Calculated properties

Lu2S2Te (010) in Immm, #71 (13.1 Å thick) was studied in LDA, where its ionization potential equals 5.66 eV. A Zr atom occupying a Hf lattice site in HfTi4C2N3 in I4mm, #107 (sublattice concentration 1/5) was studied in r2SCAN, where its lattice constant a equals 3.072 Å, its lattice constant c equals 21.80 Å, its mean distance from the doped site to its 6 nearest neighbours equals 2.217 Å and its change in volume per atom equals 0.210 %. The (110) surface of Fe2Ir in C2/m (5.3 Å film) was studied in PBEsol, where its work function equals 4.67 eV. Neutral Ar in an interstitial position in Ti10Al3Sb3 in P-62m, #189 (supercell of 32 atoms) was studied in PBEsol, where its density of states within about 0.4 eV of the Fermi level equals 0.787 states/eV per atom.